Calculated properties

C₇H₁₅ClN₂O (P2₁) | r2SCAN+rVV10 | energy spacing of the two uppermost valence bands: 0.00 eV
AcSc(PO₄)₂ (P-3m1) | r2SCAN meta-GGA | energy spacing of the two uppermost valence bands: 0.13 eV
CaWO₄ (calcium tungsten oxide) (P2/c) | r2SCAN meta-GGA | energy spacing of the two uppermost valence bands: 0.05 eV
BaSr₂PbS₄ (barium strontium lead sulfide) (Imma) | r2SCAN+rVV10 | energy spacing of the two uppermost valence bands: 0.17 eV